DFT results

According to r2SCAN+U, orthorhombic europium manganite has a ρλ figure of merit along the worst transport axis of 28.0 ×10⁻¹⁶ Ω m² and a degree of spin polarization of the current of 100 %.
At the r2SCAN meta-GGA level, YPd$_{7}$Sb$_{2}$ (I4/mmm, no. 139) shows a ρλ figure of merit along the worst transport axis of 19.0 ×10⁻¹⁶ Ω m².
According to r2SCAN meta-GGA, ordered Hf$_{0.5}$Ti$_{2.5}$C$_{2}$ (C2/m, no. 12) has a ρλ figure of merit along the worst transport axis of 38.3 ×10⁻¹⁶ Ω m².
At the r2SCAN meta-GGA level, La$_{3}$Ag$_{2}$Ga (P$\bar{3}$m1, no. 164) shows a ρλ figure of merit along the worst transport axis of 25.0 ×10⁻¹⁶ Ω m² and a degree of spin polarization of the current of -18 %.
According to r2SCAN meta-GGA, Ho$_{2}$Pd$_{2}$In (P4/mbm, no. 127) has a ρλ figure of merit along the worst transport axis of 22.2 ×10⁻¹⁶ Ω m².
At the r2SCAN+rVV10 level, niobium triselenide (NbSe$_{3}$) (P2$_{1}$/m, no. 11) shows a ρλ figure of merit along the worst transport axis of 721 ×10⁻¹⁶ Ω m².
At the r2SCAN meta-GGA level, LaHfTaN3 (P21/m) shows a ρλ figure of merit along the worst transport axis of 45.2 ×10⁻¹⁶ Ω m².
At the r2SCAN meta-GGA level, Li$_{3}$CmBi$_{2}$ (P$\bar{3}$m1, no. 164) shows a ρλ figure of merit along the worst transport axis of 343 ×10⁻¹⁶ Ω m² and a degree of spin polarization of the current of 100 %.